Crystal  Symmetry  System  Theory  Result
Ba2AuIn3  Cm  +3% biaxial strain in the (001) plane  PBEsol  softest optical mode frequency at q = 0 (negative if unstable) 43.14 cm-1
Si₃C  C2/m  +1.5% biaxial strain in the (001) plane, other dimensions held  PET-OMat-S (machine-learned potential)  softest optical mode frequency at q = 0 (negative if unstable) 98.07 cm-1
Ga2ZnGeO6  R3  -  r2SCAN  softest optical mode frequency at q = 0 (negative if unstable) 125.3 cm-1
MgAs₂  I4₁22  -  PET-OMat-S+D3(BJ) (machine-learned potential)  softest optical mode frequency at q = 0 (negative if unstable) 62.42 cm-1; average lattice thermal conductivity at 300 K 3.522 W/m-K; lattice thermal conductivity perpendicular to the c axis at 300 K 2.984 W/m-K; c-axis lattice thermal conductivity at 300 K 4.598 W/m-K; κl,avg (300 K, no isotope scattering) 3.541 W/m-K